{"formula": "Fe2Zn2C", "sg": "Cmcm", "xc": "GGA-PBE", "maximum spin magnetic moment on a single atom [μB]": 1.250}
{"formula": "BeZn2S2Se", "sg": "Imm2", "xc": "GLLB-SC", "hole eff. mass (directional harmonic avg.) [mₑ]": 0.438}
{"formula": "Ga2Al2AsP3", "sg": "Fmm2", "case": "+1% uniaxial strain along [010]", "xc": "PBE+D4", "hole eff. mass (directional harmonic avg.) [mₑ]": 0.254, "energy relative to the unstrained structure [meV/atom]": 0.770, "axial stress under uniaxial loading (tensile positive) [GPa]": 1.238}
{"formula": "CuPt-ordered InGaAs2", "sg": "R3m", "xc": "GGA-PBEsol", "lowest optical-branch frequency at the BZ center (negative for an imaginary mode) [cm^-1]": 45.77}